compound	symmetry	functional	shear modulus of elasticity [GPa]	Young modulus [GPa]
OsIr	P4/mmm, #123	r2SCAN	262	645